{"formula": "InGaZnO4 (amorphous)", "case": "O atom (neighbours Ga at 1.89 Å (which has 5 O), In at 2.07 Å (6 O), In at 2.28 Å (6 O), In at 2.52 Å (6 O)), pristine structure from quench run 1, 1 eV line broadening, absolute energy scale set by the measured peak of ZnO", "xc": "r2SCAN with a full core hole", "remark": "not checked against measurements; a learned potential made the glass", "cross section at the 1st of 3 maxima in the O K-edge NEXAFS spectrum [Mb]": 0.96, "O K-edge absorption cross section at the 2nd of 3 peaks [Mb]": 0.77, "peak absorption cross section σ_peak at the oxygen K edge (3rd peak out of 3) [Mb]": 0.81}